r²SCAN+rVV10 gives the band of the symmetric C-H stretch of CH3 bonded to O (2 modes per cell) at the reacting site after the step O-Hf(OMe)3* + H2S → O-Hf(OMe)2(SH)* + MeOH (earlier: Hf(OMe)4 monomer binds at O-H and loses OMe as MeOH) on α-cristobalite SiO<sub>2</sub>(101) with a single-silanol density of 4.9 nm⁻² (cell area 1.6 nm²) (remark: not checked against measurements; the product may have lower forms) an absolute IR intensity A per cell (E-field perpendicular to the surface) of 32 km/mol.